Calculated properties

Boltzmann transport at a constant relaxation time (r²SCAN's bands fitted to HSE06's, with spin-orbit coupling) gives ilmenite-type CuVO₃ [R3̄] (temperature: 300, bands: hse06, doping: 19) an n-type Seebeck coefficient S (10¹⁹ cm⁻³, 300 K, CRTA) of -544 uV/K, an electron inertial (conductivity) effective mass at 300 K for n = 10¹⁹ cm⁻³ of 2.26 m0, a Fermi surface complexity factor at an electron concentration of 10¹⁹ cm⁻³ and 300 K of 5.3, an n-type PF_max (300 K, τ = 10 fs) of 29.7 μW/(cm K²), an n-type PF_max (best axis, 300 K, τ = 10 fs) of 38.1 μW/(cm K²) and a ratio of the maximum n-type power factor along the best axis to the worst-axis power factor at the same carrier concentration and 300 K of 3.0.
Boltzmann transport at a constant relaxation time (r²SCAN's bands fitted to HSE06's, with spin-orbit coupling) predicts that orthorhombic Ba₃CeSe₇ [Imm2] (temperature: 300, bands: hse06, doping: 19) has an n-type Seebeck coefficient S (10¹⁹ cm⁻³, 300 K, CRTA) of -498 uV/K, an electron inertial (conductivity) effective mass at 300 K for n = 10¹⁹ cm⁻³ of 5.09 m0, a Fermi surface complexity factor at an electron concentration of 10¹⁹ cm⁻³ and 300 K of 0.9, an n-type PF_max (300 K, τ = 10 fs) of 6.4 μW/(cm K²), an n-type PF_max (best axis, 300 K, τ = 10 fs) of 14.1 μW/(cm K²) and a ratio of the maximum n-type power factor along the best axis to the worst-axis power factor at the same carrier concentration and 300 K of 5.5.